DFT results

crystal	space group	case	theory	remark	result
rutile germanium oxide	-	substitutional Si on the Ge site (SiGe)	DD-RSH-CAM	-	nearest-neighbour distance dNN of Si (neighbour: O), charge +2 1.68 Å; magnitude of the Si displacement from its lattice site for defect charge +2 0.27 Å; nearest-neighbour distance dNN of Si (neighbour: O), charge +1 1.73 Å; magnitude of the Si displacement from its lattice site for defect charge +1 0.18 Å; nearest-neighbour distance dNN of Si (neighbour: O), charge 0 1.79 Å; magnitude of the Si displacement from its lattice site for defect charge 0 0.00 Å
alpha-TeO2	P41212	Si on O's site	HSE	this charge state isn't settled	nearest-neighbour distance dNN of Si (neighbour: O), charge +4 1.61 Å; magnitude of the Si displacement from its lattice site for defect charge +4 1.69 Å; nearest-neighbour distance dNN of Si (neighbour: O), charge +1 1.60 Å; magnitude of the Si displacement from its lattice site for defect charge +1 1.89 Å; nearest-neighbour distance dNN of Si (neighbour: O), charge 0 1.60 Å; magnitude of the Si displacement from its lattice site for defect charge 0 1.92 Å
cubic SrTiO3	Pm-3m	Si on Sr's site	HSE	the perfect host is probably unstable at 0 K	nearest-neighbour distance dNN of Si (neighbour: O), charge +2 1.63 Å; magnitude of the Si displacement from its lattice site for defect charge +2 1.34 Å; nearest-neighbour distance dNN of Si (neighbour: O), charge 0 1.81 Å; magnitude of the Si displacement from its lattice site for defect charge 0 0.93 Å
corundum-type gallia	-	substitutional Si on the Ga site (SiGa)	DD-RSH-CAM	-	nearest-neighbour distance dNN of Si (neighbour: O), charge +1 1.77 Å; magnitude of the Si displacement from its lattice site for defect charge +1 0.11 Å